Simulation summary

scandium oxide fluoride [P4_12_12], O-site P, 1/16 substitution; DFT (LDA); total magnetic moment per cell: 1 μB; largest single-site spin moment (m_max): 0.854 μB
Ba2F2BrI [P4mm], neutral F interstitial, 24-atom cell; DFT (PBEsol) (remark: doubtful); total magnetic moment per cell: 0.333 μB; largest single-site spin moment (m_max): 0.096 μB
chalcopyrite magnesium silicon diphosphide [I-42d], Mg-site Au, 1/16 substitution; DFT (r2SCAN); total magnetic moment per cell: 1 μB; largest single-site spin moment (m_max): 0.170 μB
perovskite potassium metatantalate, Ta-site Mo, 1/8 substitution; BEEF-vdW (remark: doubtful); total magnetic moment per cell: 0.332 μB; largest single-site spin moment (m_max): 0.226 μB
In4P2AsSb [Pm], neutral Sb antisite on the In site (site 7 of 8), periodic cell with 32 atoms; DFT (r2SCAN) (remark: doubtful); total magnetic moment per cell: 0.111 μB; largest single-site spin moment (m_max): 0.021 μB
KLiS [P63/mmc], Bi substituting for S, 1 in 8; WC (remark: doubtful: the moment doesn't fit the electron count, so bands are partly filled on this k-mesh); total magnetic moment per cell: 0.778 μB; largest single-site spin moment (m_max): 0.183 μB
KAgF4 [I4/mcm], Hg substituting for Ag, 1 in 4; r²SCAN+D4; total magnetic moment per cell: 1 μB; largest single-site spin moment (m_max): 0.353 μB
Ga6PAs2Sb3 [P3m1], neutral H interstitial defect, periodic cell with 36 atoms; HISS (remark: doubtful); total magnetic moment per cell: 0.500 μB; largest single-site spin moment (m_max): 0.039 μB